Relaxed structures from a DFT study of Y on Zr's site next to interstitial H in ZrO2 (P21/c)

They can include metastable forms, forms that only their symmetry keeps from distorting, and reference structures, such as a clean host or a free molecule. Many lattices were held, and may come from another functional. Learned potentials proposed many of the starting structures, and made any amorphous part.

A supercell with the defect (1 H, 96 O, 1 Y and 47 Zr atoms, charge -1, net moment 1 μB), relaxed in HSE06:
145
Lattice="-4.2917 -10.4497 -5.2508 4.2917 -10.4497 5.2508 -11.1685 5.2249 5.2802" pbc="T T T"
Zr -3.42 -10.233 -3.73
O -4.976 -9.09 -2.728
O -4.45 -11.765 -2.475
O -4.486 -6.556 -2.515
O -2.593 -14.774 -1.827
O -2.62 -9.554 -1.829
O -7.784 -9.539 -1.808
O -2.642 -4.334 -1.742
Zr -6.083 -10.68 -1.512
Zr -6.068 -5.453 -1.519
Zr -3.816 -13.29 -1.093
Zr -8.996 -8.053 -1.086
Zr -3.828 -8.064 -1.097
O -2.089 -17.39 -0.788
O -7.272 -12.156 -0.756
O -2.098 -12.168 -0.795
O -12.354 -6.998 -0.814
O -7.315 -6.922 -0.783
O -2.104 -6.949 -0.792
O -5.379 -3.917 -0.178
O -0.24 -19.595 -0.124
O -5.375 -14.399 -0.092
O -0.223 -14.401 -0.129
O -10.54 -9.2 -0.102
O -5.395 -9.214 -0.107
O -0.218 -9.188 -0.132
O -10.541 -3.957 -0.103
O -0.226 -3.967 -0.117
O -4.926 -11.732 0.136
O -4.998 -6.583 0.053
O -10.08 -6.493 0.146
O -3.04 -13.964 0.797
O -8.224 -8.741 0.811
O -3.066 -8.721 0.81
O -13.372 -3.479 0.828
O -8.208 -3.512 0.809
O -3.117 -3.236 0.934
Zr -1.33 -18.062 1.103
Zr -6.499 -12.842 1.121
Zr -1.342 -12.837 1.087
Zr -11.655 -7.619 1.118
Zr -6.522 -7.642 1.101
Zr -1.322 -7.62 1.107
Zr -11.659 -2.391 1.126
Zr -6.492 -2.407 1.115
Zr -1.147 -2.269 1.059
H -3.456 -2.469 1.437
Zr -4.25 -15.45 1.538
Zr 0.906 -15.455 1.531
Zr -4.253 -10.235 1.527
Zr 0.916 -10.221 1.518
Y -4.283 -5.093 1.546
Zr -9.407 -5.01 1.543
Zr 0.908 -5.007 1.538
Zr -4.246 0.245 1.547
Zr -9.409 -10.237 1.551
O -2.534 -16.563 1.84
O -2.53 -11.342 1.837
O -12.834 -6.125 1.849
O -7.696 -6.116 1.841
O -2.395 -6.101 1.844
O -7.681 -0.907 1.84
O -7.688 -11.337 1.858
O -2.584 -0.905 1.874
O -5.817 -14.334 2.524
O -0.643 -14.315 2.483
O -10.962 -9.106 2.525
O -5.82 -9.14 2.512
O -0.659 -9.112 2.506
O -10.973 -3.88 2.52
O -0.618 -3.856 2.528
O -5.824 1.349 2.515
O -5.893 -3.846 2.576
O -0.201 -11.782 2.746
O -5.363 -17.016 2.753
O -10.504 -11.795 2.776
O -5.358 -11.803 2.764
O -10.508 -6.571 2.773
O -5.426 -6.638 2.779
O -0.13 -6.574 2.769
O -10.511 -1.348 2.773
O -5.339 -1.345 2.758
O -3.485 -14.772 3.425
O -3.491 -9.564 3.433
O 1.676 -9.55 3.417
O -8.625 0.861 3.431
O -8.644 -14.805 3.459
O -8.639 -9.557 3.452
O -8.663 -4.352 3.452
O -3.462 -4.318 3.531
Zr -6.927 -15.901 3.743
Zr -6.923 -10.671 3.743
Zr -1.783 -10.66 3.738
Zr -12.086 -5.445 3.737
Zr -6.934 -5.444 3.744
Zr -1.759 -5.434 3.735
Zr -6.917 -0.236 3.739
Zr -12.069 -10.668 3.755
Zr -12.073 -0.224 3.771
Zr 0.462 -13.234 4.103
Zr -9.826 -13.289 4.182
Zr -4.681 -13.286 4.168
Zr -9.835 -8.054 4.178
Zr -4.688 -8.068 4.168
Zr 0.488 -8.057 4.154
Zr -4.691 -2.856 4.19
Zr -9.832 -2.836 4.171
Zr -9.823 2.38 4.156
O 2.242 -12.162 4.441
O -8.114 -12.17 4.479
O -2.97 -12.16 4.469
O -2.964 -6.958 4.45
O -8.126 -6.949 4.486
O -8.109 -1.736 4.472
O -1.094 -9.173 5.133
O -6.248 -9.183 5.15
O -6.256 -3.973 5.179
O -10.729 3.961 5.296
O -10.93 -11.701 5.405
O -5.789 -11.721 5.394
O -0.621 -11.709 5.376
O -10.94 -6.494 5.402
O -5.785 -6.497 5.383
O -0.637 -6.489 5.383
O -10.931 -1.275 5.399
O -5.793 -1.277 5.4
O -9.076 -8.722 6.099
O -3.918 -8.733 6.067
O 1.24 -8.718 6.056
O -9.069 -3.497 6.076
O -3.938 -3.48 6.109
O -9.069 1.714 6.067
Zr -7.351 -7.612 6.373
Zr -2.206 -7.611 6.353
Zr -7.352 -2.392 6.381
Zr -5.104 -10.238 6.799
Zr -5.114 -5.012 6.798
O -8.544 -11.322 7.121
O -8.546 -6.108 7.1
O -3.389 -6.106 7.079
O -8.532 -0.888 7.104
O -6.674 -9.113 7.777
O -6.671 -3.877 7.787
O -6.213 -6.574 7.978
Zr -7.763 -5.432 9.001
